DFT results

Calculations on the etch step (*Si)3SiH + H2(g) → (*Si)2SiH2 + *SiH (H2 breaking the Si-Si back bond) on Si(111) terminated with one H per outermost Si atom (cell area 1.15 nm²) with r2SCAN+rVV10 yield a Si-H distance at the transition state (a bond that the reaction forms, shorter of two) of 1.69 Å, a Si-H distance at the transition state (a bond that the reaction forms, longer of two) of 1.84 Å, a H···H separation in the transition state, a bond that is broken of 1.05 Å, a Si···Si separation in the transition state, a bond that is broken of 2.86 Å and a minimum possible magnitude of the TS imaginary frequency of 1319 1/cm.
With harmonic transition-state theory on rev-vdW-DF2, we obtain for the surface reaction CH3CNCH* → CH3CNC* + H* on the Ni-terminated δ-Ni2Si(100) surface (axes b < a < c) (remark: this method missed its lab check on barriers) a log10 k_fwd (s⁻¹) at 200 °C of 7.8, a log10 k_fwd (s⁻¹) at 300 °C of 8.6, a log10 k_fwd (s⁻¹) at 400 °C of 9.3 and a base-10 logarithm of the per-site reverse rate constant in s⁻¹ at 300 °C and unit coverages of 10.0.